Calculated properties

low-density a-InGaZnO4 (5.24 g/cm³) with interstitial H, site-averaged | DD-PBE0 (remark: a learned potential made the glass; not checked against measurements; some of its traps are shallow in r2SCAN, and may ionise in a larger cell) | E_CBM - E(+/−) 0.06 eV | E_CBM − ε(+1/-1), with any energy-lowering hop made in each charge state 0.06 eV